Calculated properties

cubic perovskite CsCaCl3 (space group No. 221), (110) plane strained biaxially by +3%; DFT-LDA; E(ε) − E(0): 9.128 meV atom⁻¹; direction-averaged in-plane stress σ_ip (positive for tension): 1.618 GPa
trigonal CrTiNbN3 (space group No. 156), (11-20) plane strained biaxially by +1%; PET-OMat-S (machine-learned potential); E(ε) − E(0): 2.424 meV atom⁻¹; direction-averaged in-plane stress σ_ip (positive for tension): 3.955 GPa
rhombohedral VCr2AlO6 (space group No. 146), (0001) biaxial strain, ε_∥ = +2%, ε_⊥ = 0; HSEsol (remark: not the ground state); largest atomic spin magnetic moment: 2.544 μB
HfSiC2 (space group P3m1), -1.5% biaxial strain in the (11-20) plane; r2SCAN meta-GGA; average electron effective mass: 0.54 m_e
rhombohedral Mg7Dy10Eu3Fe4 (space group No. 160); PBE+U; a-axis lattice constant: 9.528 Å; length of lattice vector c: 24.39 Å
Ti2CoCu (space group P4/mmm), +2.25% shear strain between [100] and [001]; BLYP (remark: doubtful); magnetization M: 0.05 μB/atom
pyrite-type CdSe2 (space group Pa-3), +1% biaxial strain in the (001) plane; GGA-PBEsol; calculated density: 6.158 g/cm3; mean nearest-neighbor separation: 2.512 Å; distance from selenium to the closest atom in its first coordination shell: 2.382 Å; longest Se–neighbour distance in the first coordination sphere: 2.382 Å; strain perpendicular to the (001) plane: -1.133 %
WS2, nanosheet, uniaxial ε = +1% along the shortest lattice translation; rSCAN; softest optical mode frequency at q = 0 (negative if unstable): 293.5 cm-1
monoclinic ZrTiNi2Si4 (space group No. 6), (010) biaxial strain, ε_∥ = +4.5%, ε_⊥ = 0; DFT-LDA; mean nearest-neighbor separation: 2.440 Å; distance from nickel to the closest atom in its first coordination shell: 2.348 Å; longest Ni–neighbour distance in the first coordination sphere: 2.742 Å
Al3In (space group I4/mmm), +1% biaxial strain in the (001) plane; GGA-PBEsol; computed band gap: 0.00 eV
CsCl-type TlBr; GW (G0W0@PBE); computed band gap: 3.10 eV; vs measured: band gap 2.7 eV (CsCl type, approximate)
HfTa2Nb2N5 (space group I4mm), +0.8% biaxial strain in the (001) plane; revTPSS (remark: doubtful); density of states within about 0.2 eV of the Fermi energy: 0.369 states/eV per atom